Computed values

| Crystal | Space group | Case | Functional | Remark | Result |
|---|---|---|---|---|---|
| aluminium nitride | P6_3mc, #186 | Al PKA, wurtzite phase, primary knock-on atom with 4 N nearest neighbors, 192-atom simulation cell, T = 0 K, initial velocity along [0.91 -0.22 -0.69 -1], 48° from the vector to a nearest neighbor, aimed 0.9 Å wide of the N atom 4.3 Å ahead, one 42.8 eV recoil event | r2SCAN molecular dynamics | - | PKA kinetic energy at t = 3.22 fs 39.78 eV; PKA kinetic energy at t = 5.17 fs 36.24 eV; PKA kinetic energy at t = 7.2 fs 33.02 eV; PKA kinetic energy at t = 10.81 fs 28.05 eV; PKA kinetic energy at t = 16.38 fs 21.81 eV; PKA kinetic energy at t = 23.72 fs 9.93 eV |
| neutral Ca atom interacting with a second neutral Ca atom in vacuum | - | in the lowest electronic state located | scalar-relativistic r2SCAN | - | highest occupied one-electron energy level at an internuclear separation of 0.5 Å -5.22 eV; highest occupied one-electron energy level at an internuclear separation of 0.6 Å -6.15 eV; highest occupied one-electron energy level at an internuclear separation of 0.7 Å -5.39 eV; highest occupied one-electron energy level at an internuclear separation of 0.8 Å -4.03 eV; highest occupied one-electron energy level at an internuclear separation of 0.9 Å -4.35 eV; highest occupied one-electron energy level at an internuclear separation of 1 Å -3.74 eV |
| bcc Nb Σ19[1-10](331) STGB | - | - | DFT-r2SCAN | not checked against measurements; the work of separation may be too high; may not be converged; may depend on the cell's size | W_sep (work of separation) 3.72 J/m² |
| the aqueous cleavage of the Ge-Ge bond of Ge(GeH3)2(OH)-GeH3 (a cluster model of germanium) by HF | - | 3 further explicit waters, etchant at 1 mol/L, an alternative to the lowest path found, direct path with no adduct | r2SCAN-D4/SMD//B3LYP-D4 | this method missed its lab check; rough, as a constrained structure stands in for a saddle; ωB97M-V's barriers for Ge and SiGe are far above those from measured etch rates | activation free energy at 25 °C (largest rise from the reactants or any earlier minimum) 133.5 kJ mol⁻¹ |
| nickel | Fm-3m, #225 | under (111)[11-2] shear, all other stress components relaxed | DFT-PBEsol | - | strain perpendicular to the slip plane at a shear strain of 1.4% 0.0 %; strain perpendicular to the slip plane at a shear strain of 3.5% 0.1 %; strain perpendicular to the slip plane at a shear strain of 7% 0.3 %; strain perpendicular to the slip plane at a shear strain of 10.5% 0.6 %; strain perpendicular to the slip plane at a shear strain of 12.2% 0.8 %; strain perpendicular to the slip plane at a shear strain of 14% 1.0 % |
| two-atom system of uncharged Cr and Pd in free space | - | ΔE = E_pair − ΣE_atom, lowest electronic state identified | scalar-relativistic ωB97M-V | not checked against measurements | interatomic potential at 2 Å -0.235 eV; interatomic potential at 2.2 Å -0.797 eV |
| amorphous indium gallium zinc oxide with an atomic ratio of In:Ga:Zn = 3:1:2 | - | Zn atom (bonded to 4 O; 2.90 Å from the defect) at interstitial H (charge -1; as H on metal; nearest metals In at 1.7 Å, Ga at 1.9 Å, Zn at 2.9 Å, Ga at 3.0 Å and Ga at 3.2 Å) | DFT-r2SCAN | not checked against measurements; a learned potential made the glass; usually not the lowest form at this charge; without the cell's charged background, about 0.2 eV higher per unit of positive charge; with the core hole its sign may differ | initial-state Zn 1s core-level shift (CLS) from the mean Zn binding energy in the defect-free film -0.16 eV; ΔEB(Zn 1s, initial state) with respect to the same site in the defect-free cell -0.18 eV |
| substitutional S on one Si site 3.0 Å below the Si-terminated NiSi2(111) surface | - | - | RPBE on rescaled rev-vdW-DF2 geometries | the same calculation in rev-vdW-DF2 missed its lab check on pure metals | reaction energy for substituting S for Si, consuming H2S(g) and releasing H2(g) and Si(s) 1.70 eV; solute segregation energy (zero at the corresponding site 4.6 Å deep, negative where this site is more stable) 0.06 eV |